Computed values

DFT (PBEsol) run on Ag_Al substitutional defect at the (112) symmetric [1-10]-tilt grain boundary in θ-CuAl2, solute concentration at the boundary of 1 atom/0.83 nm² (remark: not checked against measurements; the fracture surfaces are metastable) finished: Rice-Wang change in the work of separation per solute atom (negative if embrittling) (solute left where the cleavage finds it) = 0.25 eV
HSE06-D3(BJ)//r2SCAN+rVV10 run on hexacoordinate site on the (100) face of ScF3, reaction ScBr* + F* + HBr(g) → ScBr2* + HF(g) at a top Sc atom (originally bonded to 6 F), 1.62 nm² slab cell (remark: not checked against measurements) finished: reaction energy of the ligand's uptake = -0.01 eV
HISS run on near-interface Ga vacancy, SiO2 on the polar faces of Al0.25Ga0.75N, 3.9 Å inside Al0.25Ga0.75N from its N-polar (000-1) interface with SiO2 (interface 2), bonded to 4 N (remark: one site in one model; the defect moves or rebonds away from this site; the same calculation in HSE06 missed its lab check) finished: transition level above valence band of Al0.25Ga0.75N (+2/0) = 1.63 eV
binary-encounter-Bethe (BEB) theory on G0W0 levels//ωB97X-D3(BJ) run on gaseous Cu(O2CH)2, name: bis(formato)copper (remark: not checked against measurements) finished: peak total electron-impact ionization cross section = 12.9 Å², electron energy at the peak of the ionization cross section = 104 eV
HISS run on hexagonal GaN, O_N-Vac_N, net magnetization 1 μB (q = +1), 0 μB (q = 0) (remark: such barriers missed their lab check, and real ones can be far lower) finished: classical capture barrier from the configuration-coordinate curves (electron capture at charge +1) = 0.01 eV, Marcus capture barrier (electron capture at charge +1) = 0.01 eV, classical capture barrier from the configuration-coordinate curves (hole capture at charge 0) = 1.63 eV, Marcus capture barrier (hole capture at charge 0) = 1.38 eV
hybrid DFT (HSE06) run on tetragonal rutile SnO2, Sb_Sn-Vac_Sn, lowest formation energy configuration for each q (remark: not checked against measurements) finished: lowest principal value of the elastic dipole (positive if it expands the crystal) (charge -3, Fermi level at the valence band top) = 5.7 eV, middle principal value of the elastic dipole (positive if it expands the crystal) (charge -3, Fermi level at the valence band top) = 8.7 eV, highest principal value of the elastic dipole (positive if it expands the crystal) (charge -3, Fermi level at the valence band top) = 8.7 eV
r2SCAN-D4//ωB97X-D3(BJ) run on protolytic elimination of CH3OH from Ta(CH3O)3(NH2)2 + NH3 to form Ta(CH3O)2(NH2)3 in the gas phase (remark: the same calculation in ωB97M-V missed its lab check on activation energies; the saddle lies below the separated products) finished: activation enthalpy at 298 K (from separated reactants, singlet path) = 29.0 kJ/mol
ωB97M-V/C-PCM//B3LYP-D4 run on aqueous cleavage of the Si-O bond of SiF-O at a corner of the prism Si6O9, on the edge between its two triangles, whose other corners bear H (a cluster model of SiO2) by HF with H3O⁺, associative mechanism, not the lowest pathway located, 3 additional explicit waters, preformed etchant complex at 1 mol/L (remark: this method missed its lab check) finished: Gibbs energy barrier at 25 °C (largest rise from the reactants or any minimum reached first) = 72.2 kJ/mol
HSE06 ΔSCF on r2SCAN geometries run on rutile (TiO2), Mg_Ti-Vac_O, charge 0, atom: Ti with 5 O at 1.77 to 1.93 Å, 2.3 Å from the defect (remark: such values missed their lab check, which had only other elements) finished: core-level Ti 2p binding-energy shift (relative to the perfect crystal) = -0.39 eV
HISS run on a regular Si-Si bond with added Cl near the interface of SiO2 on Si(001) (model 3), 1.6 Å into the Si from interface 1 (remark: one site in one model; the passivant doesn't stay bonded at the defect; the defect moves or rebonds away from this site; its depth differs with its charge; not checked against measurements) finished: binding energy (positive if bound) relative to a free Cl atom (charge 0 before and after) = 1.48 eV, binding energy (positive if bound) relative to a free Cl atom (Fermi level at mid-gap of Si) = 1.48 eV
optB88-vdW//rev-vdW-DF2 run on the reaction IrCl(CO)3* → Ir(CO)3* + Cl* on Si-terminated IrSi(011) (axes b < a < c) precovered with 7.6 CH3 per nm², 1.57 nm² cell (remark: the same calculation in rev-vdW-DF2 missed its lab check on clean surfaces' barriers; the saddle has no imaginary mode on a rigid slab; the surface itself rearranges; the layer rearranges into a higher form than its reference, and a lower one may exist; it binds differently on the clean surface) finished: energy of the transition state less that on the clean surface, both relative to the gas = 3.16 eV
optB88-vdW//rev-vdW-DF2 run on SiCl2 on δ-Ni2Si(100) in the b < a < c setting, Ni-terminated, precovered with SiCl (5.7 nm⁻²), slab cell with a surface area of 1.05 nm² (remark: the same calculation in rev-vdW-DF2 missed its lab check on clean surfaces; the layer rearranges into a higher form than its reference, and a lower one may exist) finished: adsorption energy (negative if bound) = -2.19 eV, change in adsorption energy from the clean surface (positive if weaker) = 0.37 eV
BEEF-vdW on rev-vdW-DF2 geometries run on clean rhodium (111) surface, ordered monolayer of the amine C10H6F17N (R-NH2 → RNH2*, R = 1H,1H,2H,2H-perfluorodecyl), molecules packed at 2.3 per nm², 1 to a cell (remark: this kind of calculation missed its lab check; such changes were mostly too negative) finished: change in work function on coating = -1.12 eV
rev-vdW-DF2//r2SCAN+rVV10 run on β-Si3N4(0001) with 6.0 NH2 and 6.0 NH per nm², reaction N-H* + AlHMe2 → N-AlMe2* + H2 (first ligand exchange), 1.50 nm² cell (remark: r2SCAN+rVV10 missed its lab check on barriers) finished: activation barrier (from the adsorbed state) = 1.12 eV, transition-state energy (relative to the separated reactants) = -0.37 eV, reverse barrier (from the adsorbed products) = 0.79 eV
one-shot HSE06 on r2SCAN+rVV10 orbitals and geometries run on a free-standing (111) film of 6 cation layers cut from monoclinic (P21/c) ZrO2, bare, doped with 2 Y for Zr and 1 O vacancy per 49 Å² cell, dopants in the outermost cation layer (remark: not checked against measurements; the k-mesh can miss a band edge) finished: ionisation energy (face near the dopants) = 7.40 eV, ionisation energy (far face) = 7.67 eV, electron affinity (face near the dopants) = 2.21 eV, electron affinity (far face) = 2.48 eV, calculated band gap (counting any surface states) = 5.19 eV
r2SCAN molecular dynamics run on SiC (P6_3mc), primary Si recoil, polytype 4H, PKA site: one of the inequivalent sites, coordination: 4 C, cell: 192 atoms, 0 K, recoil angle: ~3° to [000-1] and 68° to a bonded neighbor's direction, impact parameter: 0.2 Å to C at 3.1 Å along the recoil axis finished: greatest kinetic energy of any other atom (after a recoil of 11.9 eV) = 1.6 eV, greatest kinetic energy of any other atom (after a recoil of 14.3 eV) = 1.7 eV, greatest kinetic energy of any other atom (after a recoil of 17.2 eV) = 2.4 eV, greatest kinetic energy of any other atom (after a recoil of 20.6 eV) = 3.7 eV, greatest kinetic energy of any other atom (after a recoil of 24.8 eV) = 5.2 eV, greatest kinetic energy of any other atom (after a recoil of 29.7 eV) = 7.6 eV